r2SCAN predicts that an In atom (bonded to 5 O; to 6 O without the defect; 3.52 Å from the defect) at an O vacancy holding one H (charge -1; as H on metal; the missing O was bonded to 2 In and 1 Ga; nearest metals Ga at 1.7 Å, In at 1.8 Å, In at 2.2 Å, Ga at 3.3 Å and Zn at 3.5 Å) in amorphous InGaZnO4 (cooled at 3 K/ps) (remark: such values missed their lab check, which had only other elements; a learned potential made the glass; it may ionize in a larger cell; metals trap two of the electrons, and in HSE06 such forms are almost never as stable as charge +1) has a quadrupole coupling C_Q of ¹¹⁵In of 200 MHz and a field-gradient asymmetry η of 0.85.
LAK on r²SCAN geometries gives an In atom (bonded to 5 O at 2.04 to 2.42 Å) in glassy In$_{2}$O$_{3}$ (defect-free, melt-quenched sample 2) (remark: such values missed their lab check, which had only other elements; a learned potential made the glass) a quadrupole coupling C_Q of ¹¹⁵In of 119 MHz.